Calculated properties

Compound & System & Theory & Chlorine-zinc distance in the transition-state geometry, for the bond that forms [angstrom] & Aluminum-fluorine distance in the transition-state geometry, for the bond that forms [angstrom] & Interatomic Al-Cl distance in the activated complex (bond cleaved by the reaction) [angstrom] & Interatomic F-Zn distance in the activated complex (bond cleaved by the reaction) [angstrom] & Minimum possible magnitude of the TS imaginary frequency [cm^-1] \\
\hline
ZnF$_{2}$ (110) surface & ligand transfer F* + AlCl(CH3)2 → Cl* + AlF(CH3)2, which hands Cl to a top Zn atom (originally bonded to 5 F), 1.65 nm² surface cell & r²SCAN+rVV10 & 2.24 & 1.91 & 3.26 & 2.18 & 76 \\